Relaxed structures from a DFT study of Sc on Si's site at the Si core of the 90° Shockley partial in SiC (F-43m)

They can include metastable forms and reference structures, such as a clean host or a free molecule. Learned potentials proposed many of the starting structures, and made any amorphous part.

The defect in the dipole's cell (C288ScSi287, charge +2, net moment 1 μB), relaxed in r2SCAN:
576
Lattice="15.0888 -15.1411 0.0158 16.9147 15.1411 -0.0209 0 0 12.3218" pbc="T T T"
C 8.44 -7.884 0.014
Si 15.609 -7.256 0.006
Si 20.911 -7.259 0.005
C 15.639 -5.362 0.009
C 20.927 -5.386 0.011
Si 22.699 -4.784 0.027
Si 6.582 -4.725 0.007
Si 17.431 -4.74 0.008
C 22.751 -2.9 0.027
C 27.845 -2.91 0.006
C 17.531 -2.848 0.007
Si 8.266 -2.175 0.047
Si 14.013 -2.197 0.006
C 14.258 -0.305 0.015
Si 16.094 0.331 0
C 16.278 2.215 0.007
C 27.275 2.16 0
C 11.095 2.379 0.026
Si 18.088 2.844 0
Si 12.847 2.933 0.025
C 18.155 4.732 0.004
C 23.551 4.678 0.027
C 12.878 4.785 0.017
Si 19.953 5.349 0.006
Si 25.353 5.326 0.002
Si 9.348 5.409 0.002
Si 14.642 5.394 0.012
C 19.963 7.246 0.001
C 9.344 7.255 0.008
C 14.64 7.265 0.01
Si 11.107 7.868 0.027
Si 16.404 7.894 0.002
Si 21.75 7.873 0.004
C 16.362 9.779 -0.005
C 21.718 9.773 -0.008
Si 12.828 10.365 0.007
Si 18.124 10.408 -0.011
Si 23.549 2.752 0.065
C 11.081 9.725 0.052
Si 24.522 -2.32 0.171
C 7.757 -0.379 0.155
Si 10.964 0.56 0.192
C 25.058 -0.497 0.604
C 26.593 -0.488 1.311
Si 8.731 0.528 1.322
C 13.064 -12.931 1.536
Si 14.826 -12.294 1.536
C 14.746 -10.404 1.541
C 20.043 -10.375 1.531
Si 11.133 -9.802 1.547
Si 16.514 -9.774 1.539
C 11.126 -7.877 1.543
C 16.494 -7.887 1.544
C 21.779 -7.88 1.547
Si 18.266 -7.26 1.544
Si 12.926 -7.25 1.546
C 18.291 -5.376 1.547
C 7.542 -5.31 1.544
C 12.953 -5.34 1.547
Si 9.357 -4.679 1.528
Si 14.764 -4.729 1.549
C 20.145 -2.873 1.545
C 3.813 -2.826 1.546
C 9.4 -2.753 1.493
Si 5.586 -2.16 1.548
Si 11.307 -2.164 1.546
Si 16.688 -2.208 1.544
C 22.169 -0.384 1.492
C 16.921 -0.319 1.533
Si 3.452 0.344 1.529
Si 18.76 0.31 1.503
Si 30.183 0.316 1.495
C 3.274 2.227 1.519
C 18.961 2.197 1.533
C 8.469 2.34 1.506
Si 26.275 2.726 1.548
Si 20.8 2.801 1.536
Si 4.996 2.903 1.49
C 15.499 4.741 1.55
C 20.847 4.705 1.544
C 26.247 4.666 1.536
Si 6.704 5.408 1.514
Si 17.281 5.37 1.545
C 22.665 7.244 1.547
C 17.29 7.259 1.542
Si 19.07 7.886 1.539
C 13.714 9.757 1.55
C 19.035 9.782 1.532
Si 15.462 10.401 1.535
Si 20.811 10.418 1.529
C 15.372 12.286 1.518
Si 17.109 12.931 1.512
C 16.908 14.824 1.49
Si 23.547 -7.283 1.559
Si 7.541 -7.245 1.558
C 23.541 -5.44 1.565
Si 20.066 -4.757 1.55
Si 25.29 -4.829 1.629
C 14.859 -2.83 1.551
Si 21.922 -2.273 1.557
Si 26.964 -2.323 1.553
C 5.285 -0.269 1.557
C 11.713 -0.291 1.628
Si 13.492 0.346 1.584
C 13.652 2.229 1.558
Si 15.437 2.859 1.553
Si 10.214 2.978 1.557
C 10.228 4.813 1.554
Si 22.656 5.321 1.567
Si 11.998 5.401 1.557
C 11.992 7.256 1.564
Si 13.751 7.884 1.552
C 25.261 -2.988 1.717
C 24.388 2.106 1.656
Si 23.921 0.232 1.869
C 9.075 -0.268 2.977
C 29.287 -0.332 2.998
Si 21.34 0.267 3.021
Si 27.406 0.268 2.956
Si 7.59 2.974 3.03
Si 14.464 12.921 3.049
C 15.724 -12.925 3.077
Si 17.47 -12.282 3.077
C 12.055 -10.416 3.084
C 17.402 -10.403 3.082
Si 13.838 -9.78 3.083
Si 19.155 -9.763 3.079
C 8.441 -7.89 3.094
C 13.821 -7.88 3.086
C 19.136 -7.894 3.086
Si 15.608 -7.258 3.086
Si 20.897 -7.272 3.087
Si 10.233 -7.238 3.088
C 15.638 -5.364 3.088
C 20.902 -5.417 3.091
C 10.25 -5.309 3.082
Si 22.667 -4.842 3.098
Si 6.643 -4.657 3.086
Si 12.071 -4.707 3.095
Si 17.429 -4.742 3.088
C 22.673 -3.018 3.093
C 17.525 -2.851 3.086
C 27.848 -2.897 3.1
C 12.149 -2.799 3.108
C 6.637 -2.676 3.075
Si 2.857 -2.206 3.073
Si 14.013 -2.193 3.101
Si 19.322 -2.228 3.082
Si 8.57 -2.123 3.051
C 2.618 -0.311 3.059
C 14.277 -0.307 3.124
C 19.54 -0.339 3.061
Si 0.817 0.325 3.054
Si 16.1 0.326 3.094
Si 5.921 0.503 3.111
C 16.286 2.212 3.087
C 21.66 2.153 3.098
C 27.251 2.166 3.06
C 5.844 2.337 3.055
C 11.024 2.253 3.087
Si 18.093 2.841 3.079
Si 29.04 2.822 3.053
Si 12.803 2.873 3.095
C 12.851 4.745 3.094
C 18.161 4.733 3.082
C 23.548 4.677 3.127
C 7.583 4.812 3.058
Si 25.354 5.321 3.084
Si 9.346 5.417 3.087
Si 14.625 5.372 3.09
Si 19.96 5.354 3.083
C 14.63 7.249 3.089
C 9.339 7.262 3.092
C 19.976 7.26 3.079
Si 11.108 7.859 3.109
Si 16.397 7.885 3.082
Si 21.769 7.895 3.082
C 11.09 9.707 3.133
C 16.357 9.771 3.075
C 21.757 9.822 3.069
Si 12.826 10.366 3.095
Si 18.119 10.404 3.069
C 18.021 12.293 3.055
Si 10.867 0.379 3.15
Si 23.538 2.754 3.185
Si 24.354 -2.344 3.269
C 23.842 -0.512 3.733
Si 8.17 0.549 4.33
C 22.302 -0.503 4.408
C 26.737 -0.377 4.542
C 13.046 -12.934 4.616
Si 14.816 -12.298 4.619
C 14.74 -10.406 4.625
C 20.041 -10.372 4.629
Si 11.152 -9.781 4.629
Si 16.51 -9.776 4.626
C 11.138 -7.869 4.628
C 16.49 -7.888 4.628
C 21.78 -7.877 4.63
Si 18.262 -7.263 4.629
Si 23.546 -7.273 4.646
Si 7.54 -7.244 4.633
Si 12.932 -7.247 4.629
C 18.285 -5.382 4.631
C 7.543 -5.309 4.627
C 12.961 -5.344 4.632
Si 20.059 -4.77 4.63
Si 9.352 -4.673 4.631
Si 14.769 -4.731 4.632
C 20.13 -2.896 4.627
C 3.804 -2.834 4.608
C 14.869 -2.838 4.636
C 9.388 -2.737 4.634
Si 21.904 -2.329 4.615
Si 26.959 -2.267 4.63
Si 5.574 -2.171 4.602
Si 16.692 -2.208 4.63
C 5.2 -0.291 4.608
C 16.929 -0.321 4.628
Si 3.411 0.343 4.604
Si 18.742 0.313 4.608
Si 30.153 0.313 4.56
C 3.267 2.228 4.604
C 13.639 2.226 4.635
C 18.95 2.202 4.621
C 8.441 2.339 4.567
Si 20.78 2.816 4.623
Si 26.345 2.806 4.634
Si 4.988 2.907 4.621
Si 10.204 2.926 4.617
Si 15.431 2.853 4.626
C 15.495 4.737 4.628
C 20.841 4.716 4.627
C 26.283 4.71 4.619
C 10.219 4.779 4.623
Si 22.65 5.333 4.647
Si 6.701 5.411 4.607
Si 11.989 5.385 4.635
Si 17.279 5.366 4.623
C 11.987 7.244 4.645
C 17.289 7.255 4.621
C 22.663 7.252 4.627
Si 13.748 7.875 4.63
Si 19.069 7.882 4.618
C 13.714 9.746 4.628
C 19.033 9.778 4.608
Si 15.459 10.399 4.613
Si 20.809 10.412 4.606
C 15.366 12.288 4.596
Si 17.103 12.931 4.59
C 16.888 14.825 4.567
C 23.543 -5.423 4.65
Si 25.299 -4.818 4.687
C 25.276 -2.969 4.741
Si 11.277 -2.157 4.667
C 11.562 -0.266 4.731
Si 13.431 0.349 4.665
C 24.563 2.141 4.739
Si 24.991 0.26 4.952
C 7.793 -0.279 5.913
C 6.514 -2.817 6.148
Si 8.296 -2.132 6.091
C 19.629 -0.342 6.108
C 29.366 -0.336 6.118
Si 0.813 0.322 6.141
Si 21.514 0.257 6.051
Si 27.57 0.266 6.077
Si 6.031 0.35 6.132
C 5.89 2.241 6.131
C 21.692 2.154 6.139
Si 29.05 2.832 6.15
Si 7.593 2.951 6.127
C 7.584 4.797 6.138
C 21.724 9.779 6.149
Si 18.12 10.404 6.147
C 18.022 12.295 6.132
Si 14.469 12.911 6.138
C 15.724 -12.927 6.16
Si 17.474 -12.288 6.168
C 12.058 -10.41 6.17
C 17.406 -10.404 6.167
Si 13.84 -9.777 6.169
Si 19.161 -9.76 6.173
C 8.441 -7.887 6.174
C 13.822 -7.878 6.171
C 19.144 -7.884 6.171
Si 15.609 -7.256 6.171
Si 20.91 -7.259 6.174
Si 10.234 -7.239 6.169
C 15.639 -5.362 6.174
C 20.926 -5.386 6.175
C 10.255 -5.314 6.166
Si 22.698 -4.784 6.189
Si 6.591 -4.713 6.162
Si 12.075 -4.712 6.175
Si 17.431 -4.74 6.171
C 22.75 -2.9 6.188
C 27.844 -2.911 6.166
C 12.164 -2.81 6.188
C 17.531 -2.848 6.17
Si 2.861 -2.21 6.152
Si 14.018 -2.2 6.178
Si 19.334 -2.225 6.159
C 2.629 -0.316 6.153
C 14.284 -0.312 6.176
Si 16.098 0.327 6.161
C 16.282 2.212 6.166
C 27.275 2.16 6.163
C 11.067 2.337 6.169
Si 18.089 2.843 6.159
Si 23.549 2.752 6.225
Si 12.826 2.906 6.168
C 18.156 4.731 6.164
C 23.551 4.677 6.187
C 12.866 4.767 6.175
Si 19.954 5.35 6.165
Si 25.354 5.325 6.162
Si 9.345 5.406 6.159
Si 14.633 5.384 6.168
C 19.964 7.247 6.161
C 9.341 7.252 6.165
C 14.634 7.258 6.17
Si 11.105 7.865 6.185
Si 16.4 7.889 6.161
Si 21.753 7.876 6.163
C 11.08 9.723 6.211
C 16.358 9.774 6.154
Si 12.826 10.363 6.167
Si 24.521 -2.32 6.332
Si 10.858 0.501 6.323
C 25.057 -0.497 6.765
Si 8.69 0.493 7.349
C 26.592 -0.489 7.473
C 9.354 -2.679 7.646
C 8.48 2.334 7.627
C 13.064 -12.932 7.701
Si 14.826 -12.296 7.704
C 14.746 -10.405 7.706
C 20.054 -10.401 7.703
Si 11.132 -9.801 7.712
Si 16.514 -9.775 7.708
C 11.125 -7.876 7.712
C 16.494 -7.887 7.709
C 21.782 -7.893 7.711
Si 12.926 -7.251 7.712
Si 18.266 -7.26 7.711
Si 23.547 -7.288 7.72
Si 7.54 -7.245 7.713
C 18.291 -5.376 7.711
C 23.541 -5.443 7.725
C 7.535 -5.312 7.702
C 12.955 -5.343 7.718
Si 20.067 -4.758 7.714
Si 14.766 -4.731 7.715
Si 9.34 -4.649 7.683
C 20.145 -2.873 7.707
C 3.792 -2.843 7.693
C 14.865 -2.832 7.721
Si 21.922 -2.273 7.719
Si 26.964 -2.324 7.714
Si 5.558 -2.195 7.69
Si 11.289 -2.154 7.716
Si 16.693 -2.207 7.709
C 22.169 -0.384 7.653
C 5.295 -0.305 7.692
C 16.93 -0.319 7.696
Si 3.48 0.327 7.693
Si 18.765 0.31 7.665
Si 30.182 0.315 7.663
Si 13.527 0.352 7.722
C 3.291 2.215 7.686
C 13.656 2.235 7.712
C 18.962 2.196 7.693
Si 26.274 2.726 7.71
Si 20.801 2.8 7.696
Si 5.028 2.863 7.687
Si 15.443 2.862 7.705
Si 10.203 2.983 7.675
C 15.499 4.743 7.708
C 20.847 4.703 7.704
C 26.247 4.667 7.697
C 10.229 4.816 7.707
Si 22.656 5.319 7.726
Si 6.712 5.389 7.692
Si 11.996 5.405 7.709
Si 17.281 5.37 7.703
C 22.663 7.241 7.706
C 11.991 7.258 7.722
C 17.287 7.257 7.702
Si 13.751 7.885 7.71
Si 19.066 7.881 7.699
C 13.713 9.757 7.71
C 19.027 9.774 7.69
Si 15.461 10.4 7.695
Si 20.8 10.403 7.686
C 15.371 12.284 7.679
Si 17.109 12.929 7.674
C 16.905 14.822 7.664
Si 25.29 -4.831 7.79
C 11.736 -0.288 7.76
C 24.388 2.106 7.816
C 25.261 -2.989 7.877
Si 23.921 0.232 8.03
C 8.051 -0.282 8.915
Si 8.316 -2.118 9.135
Si 27.405 0.268 9.119
C 15.735 -12.929 9.24
Si 17.487 -12.295 9.241
C 12.054 -10.417 9.247
C 17.409 -10.411 9.244
Si 13.838 -9.781 9.245
Si 19.165 -9.778 9.244
C 13.822 -7.882 9.249
C 19.139 -7.903 9.248
Si 15.609 -7.258 9.249
Si 10.226 -7.226 9.248
C 10.237 -5.274 9.242
Si 6.596 -4.707 9.241
C 17.528 -2.85 9.249
C 6.53 -2.807 9.227
Si 2.861 -2.213 9.234
Si 19.324 -2.227 9.244
C 2.649 -0.321 9.226
C 19.542 -0.338 9.224
C 29.285 -0.333 9.163
Si 0.84 0.321 9.22
Si 21.342 0.267 9.183
Si 6.203 0.364 9.187
Si 11.134 0.542 9.231
C 5.931 2.233 9.212
C 16.287 2.215 9.246
C 27.251 2.166 9.222
C 11.056 2.342 9.235
Si 18.096 2.841 9.239
Si 29.04 2.821 9.215
Si 7.654 2.895 9.225
Si 12.846 2.927 9.242
C 18.159 4.731 9.242
C 7.602 4.771 9.221
Si 19.956 5.348 9.243
Si 25.353 5.323 9.245
Si 9.348 5.411 9.248
Si 14.639 5.389 9.247
C 19.966 7.247 9.239
C 14.634 7.26 9.249
Si 16.4 7.89 9.242
Si 21.754 7.876 9.242
C 16.358 9.774 9.235
C 21.727 9.783 9.229
Si 18.119 10.403 9.229
C 18.023 12.292 9.216
Si 14.466 12.921 9.211
C 8.438 -7.886 9.254
Si 20.9 -7.28 9.25
C 15.641 -5.365 9.252
C 20.904 -5.422 9.253
Si 22.668 -4.845 9.259
Si 12.067 -4.7 9.256
Si 17.431 -4.741 9.25
C 22.673 -3.02 9.254
C 27.848 -2.897 9.261
C 12.138 -2.788 9.271
Si 14.014 -2.191 9.263
C 14.285 -0.299 9.282
Si 16.117 0.331 9.254
C 21.66 2.153 9.259
Si 23.538 2.754 9.346
C 23.548 4.677 9.288
C 12.865 4.777 9.252
C 9.342 7.259 9.251
Si 11.11 7.861 9.269
C 11.09 9.708 9.294
Si 12.827 10.367 9.256
Si 24.354 -2.345 9.43
C 23.842 -0.513 9.894
C 22.303 -0.503 10.569
C 26.736 -0.377 10.704
C 5.342 -0.302 10.736
Si 3.509 0.327 10.745
Si 30.159 0.312 10.72
C 16.898 14.823 10.726
C 13.049 -12.935 10.775
Si 14.82 -12.3 10.777
C 14.742 -10.409 10.784
C 20.059 -10.403 10.778
Si 11.15 -9.779 10.787
Si 16.512 -9.778 10.782
C 11.136 -7.863 10.783
C 16.491 -7.89 10.787
C 21.785 -7.89 10.789
Si 18.264 -7.264 10.785
Si 23.549 -7.278 10.806
Si 7.538 -7.246 10.796
Si 12.932 -7.246 10.787
C 18.286 -5.383 10.79
C 23.544 -5.426 10.811
C 7.529 -5.311 10.786
C 12.96 -5.341 10.788
Si 20.061 -4.771 10.79
Si 25.3 -4.819 10.848
Si 14.77 -4.731 10.791
Si 9.323 -4.639 10.78
C 20.132 -2.897 10.787
C 3.8 -2.842 10.775
C 14.87 -2.835 10.794
C 9.308 -2.616 10.77
Si 21.905 -2.33 10.776
Si 26.959 -2.267 10.791
Si 5.568 -2.197 10.767
Si 11.242 -2.155 10.802
Si 16.694 -2.208 10.79
C 16.928 -0.319 10.792
Sc 8.949 0.189 10.828
Si 18.744 0.314 10.771
Si 13.488 0.394 10.812
C 3.301 2.214 10.758
C 18.949 2.202 10.783
C 8.504 2.328 10.766
C 13.644 2.255 10.793
Si 20.78 2.815 10.784
Si 26.345 2.807 10.794
Si 5.039 2.858 10.752
Si 15.447 2.867 10.788
Si 10.202 2.968 10.801
C 15.5 4.746 10.789
C 20.84 4.714 10.789
C 26.282 4.712 10.78
C 10.242 4.81 10.788
Si 22.649 5.331 10.809
Si 6.718 5.388 10.762
Si 12.002 5.406 10.8
Si 17.284 5.37 10.784
C 22.659 7.248 10.788
C 11.995 7.259 10.807
C 17.289 7.257 10.782
Si 13.754 7.885 10.792
Si 19.068 7.88 10.779
C 13.718 9.753 10.79
C 19.029 9.775 10.771
Si 15.462 10.403 10.775
Si 20.803 10.403 10.768
C 15.37 12.291 10.758
Si 17.11 12.931 10.752
C 25.277 -2.97 10.902
C 11.474 -0.229 10.854
C 24.562 2.142 10.9
Si 24.99 0.26 11.113
Si 21.514 0.257 12.212
Si 27.571 0.266 12.236
C 15.731 -12.928 12.314
Si 17.481 -12.291 12.308
C 12.058 -10.41 12.327
C 17.409 -10.405 12.319
Si 13.841 -9.777 12.326
Si 19.164 -9.762 12.311
C 13.822 -7.878 12.328
C 19.146 -7.885 12.323
Si 10.231 -7.235 12.32
C 10.249 -5.301 12.307
Si 12.072 -4.707 12.323
C 6.495 -2.842 12.321
C 12.153 -2.796 12.32
Si 2.874 -2.207 12.316
Si 19.335 -2.225 12.32
C 2.666 -0.313 12.293
C 19.628 -0.342 12.27
C 29.367 -0.336 12.276
Si 0.834 0.323 12.29
Si 6.082 0.361 12.308
C 5.909 2.243 12.303
C 21.692 2.154 12.301
Si 29.051 2.832 12.308
Si 7.626 2.929 12.263
C 7.592 4.79 12.31
C 18.031 12.3 12.298
Si 14.471 12.912 12.298
